First-principles data

Within DFT-PBEsol, Al3Mn3SiGe2 (space group #38) is found to have a ΔE relative to the Fmm2 configuration of 0.034 meV atom⁻¹. Cu2HgSiSe2Te2 (space group Ama2) was studied in MS-PBEl (remark: doubtful: it includes the strain energy of another functional's geometry), where its ΔE relative to the Fmm2 configuration equals 36.77 meV atom⁻¹. ordered PbSe0.5S1.5 (space group #28) was studied in DFT-r2SCAN, where its ΔE relative to the Fmm2 configuration equals -0.481 meV atom⁻¹. Ti2Zr2Si3GeTe4 (space group #6) was studied in DFT-HSE06 (remark: doubtful: it includes the strain energy of another functional's geometry), where its ΔE relative to the Fmm2 configuration equals 5.155 meV atom⁻¹.